2H-MoSe₂, Al interstitial; DD-RSH-CAM (remark: a lower state may be missing; a further charge may be stable; a charge may not be stable; this method missed its lab check); highest stable charge 3 e
hexagonal GeO₂, W interstitial; r²SCAN with HSE06 band edges (remark: a lower state may be missing; a further charge may be stable); highest stable charge 4 e; lowest stable charge 2 e
ordered In₀.₁₂₅Al₀.₈₇₅N (space group Cm, no. 8), B substituting for Al, an ordered alloy, on the 4b site with 4 N neighbours at a mean 1.89 Å; DD-RSH-CAM (remark: a charge may not be stable); highest stable charge 4 e
ordered Hf₀.₅Zr₀.₅O₂ (space group Cmmm, no. 65), Si substituting for O, on the 4g site with 1 Hf + 2 Zr neighbours at a mean 2.10 Å; HSE06 hybrid DFT (remark: a further charge may be stable); highest stable charge 6 e; lowest stable charge -4 e
tetragonal PbTiO₃ (space group P4mm, no. 99), Cl substituting for O, on the 1b site with 1 Ti neighbours at a mean 1.76 Å; DD-RSH-CAM (remark: a further charge may be stable; this method missed its lab check); highest stable charge 1 e; lowest stable charge 0.00 e
bixbyite Dy₂O₃, Li interstitial; DD-RSH-CAM (remark: a lower state may be missing; the carriers may be the host's own; a further charge may be stable; this method missed its lab check); highest stable charge 1 e; lowest stable charge 0.00 e
ZrO₂ (space group P4₂/nmc, no. 137), Pt substituting for Zr; r²SCAN with HSE06 band edges (remark: a further charge may be stable; the carriers may be the host's own; a charge may not be stable); highest stable charge 6 e
YAG (Y₃Al₅O₁₂) (space group Ia3̄d, no. 230), In substituting for Y; r²SCAN with HSE06 band edges (remark: a further charge may be stable); highest stable charge 1 e; lowest stable charge 0.00 e
α-Si₃N₄ (space group P31c, no. 159), O interstitial; DD-RSH-CAM (remark: a lower state may be missing; a charge may not be stable; a further charge may be stable; this method missed its lab check); highest stable charge 1 e
wurtzite InN (space group P63mc), interstitial H; r²SCAN with HSE06 band edges (remark: this method missed its lab check); highest stable charge 1 e; lowest stable charge 0.00 e
zeta-Nb₂O₅, Gd substituting for Nb; HSE06 hybrid DFT (remark: a further charge may be stable); highest stable charge 0.00 e; lowest stable charge -2 e
YAl₃N₄ (space group Cm, no. 8), Cl substituting for N, an ordered alloy, on the 2a site with 4 Al neighbours at a mean 2.02 Å; r²SCAN with HSE06 band edges (remark: a lower state may be missing; a further charge may be stable); highest stable charge 2 e; lowest stable charge 1 e
zinc-blende AlAs (space group F-43m), interstitial B; DD-RSH-CAM (remark: a lower state may be missing; the guest may have taken a host atom's site; this method missed its lab check); highest stable charge 3 e
ceria (CeO₂) (space group Fm3̄m, no. 225), Na substituting for Ce; r²SCAN with HSE06 band edges (remark: a further charge may be stable); highest stable charge 1 e; lowest stable charge -3 e
ordered In₀.₇₅Al₀.₂₅As (space group P4̄3m, no. 215), Ni substituting for Al, an ordered alloy; HSE06 hybrid DFT (remark: this method missed its lab check); highest stable charge 0.00 e; lowest stable charge -1 e
zinc-blende GeSi (space group F-43m), interstitial Ag; DD-RSH-CAM (remark: a lower state may be missing; this method missed its lab check); highest stable charge 1 e; lowest stable charge 0.00 e